DFT results

* cubic Y2O3 [Ia-3], vacancy of Y, charge +1, spin 1, on the Y site with 6 O at a mean 2.28 Å, about C1 symmetry, nucleus: Y with 6 O at 2.21 to 2.33 Å, 2.28 Å from the atom with the most spin: DD-PBE0 on HSE06 geometries (remark: the state is in doubt; the isotropic part lacks core polarization) isotropic hyperfine constant a of yttrium-89 3.32 MHz, anisotropic ⁸⁹Y hyperfine parameter b (A∥ = a + 2b) 0.14 MHz